Q: What does r2SCAN on r2SCAN+rVV10 geometries give for a surface Ti atom (bonded to 8 Si, and to F of the adsorbate; 0.1 Å above the adsorbate-free surface's top heavy atom) beside adsorbed atomic F on bare C54-TiSi2(001) (coverage 0.64 per nm²) (remark: the thin slab distorts; the surface is metastable, as it has a lower form)?
A: The Bader charge of Ti (ground state) is 1.50 e and the Bader charge of Ti (with the core hole, counting its charge) is 1.09 e.

Q: What does DFT-r2SCAN give for titanium on an osmium site at an I2-type (0001) stacking fault in osmium (space group P6_3/mmc)?
A: The Bader charge of Ti (on the site nearest the fault plane) is 1.53 e, the distance from Ti to its nearest atom (on the site nearest the fault plane) is 2.712 Å, the Bader charge of Ti (far from the fault) is 1.51 e, the distance from Ti to its nearest atom (far from the fault) is 2.688 Å and the relaxation volume (far from the fault) is 1.2 Å³.

Task: estimate the r2SCAN on r2SCAN+rVV10 geometries result for a surface Ti atom (bonded to 5 N, and to N of the adsorbate; 0.1 Å below the adsorbate-free surface's top heavy atom) beside intact adsorbed aniline on bare (100) face of TiN (surface coverage 0.86 nm⁻²).
Answer: Bader charge of Ti (ground state) 1.84 e and Bader charge of Ti (with the core hole, counting its charge) 1.47 e

Q: What does DFT-r2SCAN give for a Ti atom (bonded to 2 C at 2.04 to 2.08 Å and 4 Al at 2.79 to 3.10 Å; 4.1 Å into the electrode from the electrode's outer plane) in a stack of Ti3AlC(001)–amorphous HfO2–Ti3AlC(001) junction (remark: one small model of the interface; the stack's own moments are left out)?
A: The Bader charge of Ti (ground state) is 1.26 e.

Task: estimate the DFT-r2SCAN result for titanium incorporated on the silicon sublattice in tungsten disilicide (space group I4/mmm).
Answer: Bader charge of Ti 1.33 e, magnetic moment of Ti 0.0 μB, relaxation volume 5.6 Å³, shortest Ti-Si distance 2.60 Å and shortest Ti-W distance 2.63 Å

Task: estimate the r2SCAN on r2SCAN+rVV10 geometries result for a Ti atom (in ClTi; bonded to Cl, and to 4 Mo of the surface) of the adsorbed product of the step TiCl2* → TiCl* + Cl* (earlier: TiCl4 dissociates at its bond to Cl, then the fragment gives Cl to the face) on bare Mo(110) (coverage 0.89 per nm²) (remark: the product may have lower forms).
Answer: Bader charge of Ti (ground state) 1.01 e, Bader charge of Ti (with the core hole, counting its charge) 0.68 e and adsorbate's gain of Bader electrons with the core hole (which overstates the charge transfer) 1.30

Q: What does r2SCAN on r2SCAN+rVV10 geometries give for a Ti atom (bonded to 4 Cl, and to O of the surface) of intact adsorbed TiCl4 on hydroxylated monoclinic HfO2 (-111) facet with 2.3 terminal OH and 2.3 μ-OH groups per nm² (surface coverage 0.76 nm⁻²) (remark: a bond of the surface opens; less sure, as electrons probably drifted into a level that the hole pulls down)?
A: The Bader charge of Ti (with the core hole, counting its charge) is 1.83 e and the adsorbate's gain of Bader electrons with the core hole (which overstates the charge transfer) is 0.53.

Q: What does r2SCAN+rVV10 give for one Ti atom on free-standing monolayer 1H-MoS2 with O in place of one S of the upper face (where it lands from above)?
A: The Bader charge of Ti is 1.49 e, the Hirshfeld moment of Ti is 1.00 μB, the net spin moment is 2 μB, the shortest Ti-O distance is 1.79 Å, the shortest Ti-S distance is 2.40 Å and the shortest Ti-Mo distance is 2.56 Å.